Computed values

[r2SCAN+U] orthorhombic CoFeO5P [Pnma, orthorhombic], (100) facet, O-terminated, with Fe beneath, from the bulk band edges: ionization potential (IP) = 8.19 eV
[HSE06] monoclinic CuTbS2 [P21/c, monoclinic], (102) facet, Cu-terminated, with Tb beneath, from the bulk band edges (remark: 4f levels left out): ionization potential (IP) = 5.26 eV
[r2SCAN] monoclinic Li4SeO5 [C2/c, monoclinic], (100) facet, Li-terminated, with O and Li beneath, from the bulk band edges: ionization potential (IP) = 5.82 eV
[HSE06] CsCl-type barium monosulfide, (110) facet, BaS-terminated, with BaS beneath, from the bulk band edges: ionization potential (IP) = 4.50 eV; vs experiment: BaS (cubic, Fm-3m): ionisation energy 4.9 eV (298 K, photoelectric threshold)